{"compound": "Lu2GaInO6", "space_group": "P-6m2", "method": "MACE-MPA-0+D3(BJ) (machine-learned potential)", "lowest optical phonon at the zone centre (negative if imaginary) [cm⁻¹]": -54.10}
{"compound": "CdO", "space_group": "F-43m, cubic", "system": "ε_biax = +2% in the (110) plane", "method": "LDA", "energy relative to the unstrained cell [meV/atom]": 4.439, "mean in-plane stress, positive in tension [GPa]": 2.334}
{"compound": "ordered W0.5Mo0.5S2", "space_group": "P-6m2, hexagonal", "system": "ε_biax = +3% in the (0001) plane", "method": "GFN1-xTB (tight binding)", "remark": "doubtful: it relaxed to a cell whose proportions differ from the given one's by over 8%", "energy relative to the unstrained cell [meV/atom]": 19.64, "mean in-plane stress, positive in tension [GPa]": 5.790}
{"compound": "Pb2MgMoO6", "space_group": "Fm-3m, cubic", "method": "HSE06@PBE", "calculated band gap [eV]": 3.45}
{"compound": "GeSn2N4", "space_group": "P2_1/m, monoclinic", "system": "sheared by +3.6% between the [100] and [010] axes", "method": "r2SCANh", "calculated smallest direct gap [eV]": 1.715}
{"compound": "ZnO", "system": "ε_biax = +3% in the (0001) plane", "method": "Tersoff (force field)", "lowest optical phonon at the zone centre (negative if imaginary) [cm⁻¹]": 150.7}
{"compound": "MoSeS", "space_group": "C2/m, monoclinic", "system": "ε_biax = -1% in the (100) plane", "method": "GFN1-xTB (tight binding)", "remark": "doubtful: it relaxed to a cell whose proportions differ from the given one's by over 8%", "mean electron mass [m_e]": 1.22}
{"compound": "Al2PCl", "space_group": "R-3m, rhombohedral", "system": "lattice parameters set to In2PCl values", "method": "PBE", "density of states within about 0.2 eV of the Fermi level [states/eV per atom]": 0.323}
{"compound": "HfZrO4", "space_group": "P21/c", "method": "PBE", "calculated band gap [eV]": 3.69}
{"compound": "Ga2AlPAs2", "space_group": "P3m1, trigonal", "method": "r2SCAN", "remark": "without LO-TO splitting", "top optical phonon [cm-1]": 416}
{"compound": "ZnAg6Cl8", "space_group": "Fm-3m", "method": "PET-OMat-S (machine-learned potential)", "shear modulus (Hill average) [GPa]": 4.95, "Young's modulus (Hill average) [GPa]": 14.18, "elastic constant C11 [GPa]": 42.00, "elastic constant C12 [GPa]": 32.69, "elastic constant C13 [GPa]": 31.00, "elastic constant C33 [GPa]": 43.37}
{"compound": "CuGaSn2O6", "space_group": "Pmm2, orthorhombic", "system": "lattice parameters set to CuInSn2O6 values", "method": "LDA", "density of states within about 0.2 eV of the Fermi level [states/eV per atom]": 0.260, "spin polarisation near the Fermi level [%]": -72.27, "largest spin moment on one atom [μB]": 0.225}
{"compound": "CoAgCu2", "space_group": "Pmm2, orthorhombic", "system": "under uniaxial strain of +0.8% in the [001] direction", "method": "LDA", "density of states within about 0.2 eV of the Fermi level [states/eV per atom]": 0.890, "mean Fermi velocity [10⁵ m/s]": 2.916, "spin polarisation near the Fermi level [%]": -60.12, "largest spin moment on one atom [μB]": 1.441}
{"compound": "TaW3S8", "space_group": "Imm2, orthorhombic", "method": "LDA", "calculated band gap [eV]": 0.00}
{"compound": "NaYVO4", "space_group": "I4mm", "method": "PBE", "density of states within about 0.2 eV of the Fermi level [states/eV per atom]": 0.509, "spin polarisation near the Fermi level [%]": 87.91, "largest spin moment on one atom [μB]": 0.750}
{"compound": "Cr3GaP", "space_group": "Pm-3m", "method": "HSE06", "net moment [μB/atom]": 1.85}
{"compound": "CaBiI", "space_group": "Fmmm, orthorhombic", "system": "at a pressure of 4 GPa", "method": "PBE", "lattice constant a [Å]": 6.741, "lattice constant b [Å]": 9.525, "lattice constant c [Å]": 11.51, "density [g/cm³]": 6.760, "mean distance to the nearest neighbour [Å]": 3.095, "shortest distance from Bi to its first shell of neighbours [Å]": 3.103}
{"compound": "wurtzite MgO", "space_group": "P63mc", "lab value": "MgO (rock salt, Fm-3m): band gap 7.7 eV", "method": "PBEsol", "calculated smallest direct gap [eV]": 3.367}
{"compound": "In5Ga3Te8", "space_group": "C2", "system": "+0.75% shear strain between [100] and [010]", "method": "r2SCAN", "calculated smallest direct gap [eV]": 0.683}
{"compound": "TaRuIrCo", "space_group": "Pmmm, orthorhombic", "method": "PET-OMat-S (machine-learned potential)", "shear modulus (Hill average) [GPa]": 142.4, "Young's modulus (Hill average) [GPa]": 362.2, "Poisson's ratio (Hill average)": 0.272, "longitudinal speed of sound in a polycrystal [km/s]": 5.370, "transverse speed of sound in a polycrystal [km/s]": 3.005, "elastic Debye temperature [K]": 412.8}
{"compound": "Li3LaPSb", "space_group": "P3m1, trigonal", "method": "SevenNet-0 (machine-learned potential)", "energy of formation [eV/atom]": -0.92}
{"compound": "GeS", "system": "two-dimensional (2D) nanosheet", "method": "HSE06@PBE", "calculated smallest direct gap [eV]": 2.460}
{"compound": "Zn3S2Te", "space_group": "P3m1, trigonal", "method": "PBEsol", "bulk modulus [GPa]": 66}
{"compound": "BeIn2P2S", "space_group": "P-6m2, hexagonal", "method": "PBE", "volume [Å³/atom]": 23.3}